Calculated properties

According to r²SCAN, an O atom (bonded to 1 In, 1 Ga and 1 Zn; 3.21 Å from the defect) at an O vacancy holding one H (charge -1; as H on metal; the missing O was bonded to 3 In and 1 Ga; nearest metals Ga at 1.5 Å, Zn at 1.9 Å, Ga at 2.2 Å, Zn at 3.2 Å and Ga at 3.3 Å) in amorphous InGaZnO<sub>4</sub> (a-InGaZnO<sub>4</sub>) (remark: such values missed their lab check; a learned potential made the glass; metals trap two of the electrons, and in HSE06 such forms are almost never as stable as charge +1; the sign means little, as η is near 1) has a quadrupole coupling C_Q of ¹⁷O of -5.37 MHz and a field-gradient asymmetry η of 0.95.